Simulation summary

amorphous InGaZnO4, O atom (bonded to 1 In and 2 Ga; 2.42 Å from the defect) at an O vacancy (charge +2; the missing O was bonded to 2 In and 1 Zn; nearest metals Zn at 2.1 Å, In at 2.2 Å, In at 2.4 Å, Ga at 3.1 Å and Ga at 3.4 Å) | HSE06 on r2SCAN geometries (remark: such values missed their lab check; a learned potential made the glass) | quadrupole coupling C_Q of ¹⁷O 5.32 MHz